Computed values

* (100)-oriented BaNdGaO4 surface (I4mm, no. 107): r2SCAN surface formation energy 1.07 J m⁻²
* (110)-oriented Ag4HgGe2S7 surface (Cc, no. 9): r2SCAN surface formation energy 0.29 J m⁻²
* (110)-oriented Fe8Si surface (I4/mmm, no. 139): r2SCAN surface formation energy 2.17 J m⁻²
* (110)-oriented ZnAl2GeN4 surface (Pmn2_1, no. 31): r2SCAN+rVV10 surface formation energy 2.25 J m⁻²
* (101)-oriented fct CoPt surface: r2SCAN surface formation energy 1.83 J m⁻²
* (10-11)-oriented Th3AsN3 surface (R-3, no. 148): r2SCAN surface formation energy 0.98 J m⁻²
* (001)-oriented Ruddlesden-Popper Sr4Fe3O10 surface: r2SCAN surface formation energy 0.63 J m⁻²
* (011)-oriented Dy3CuO surface (Cmcm, no. 63): r2SCAN surface formation energy 1.28 J m⁻²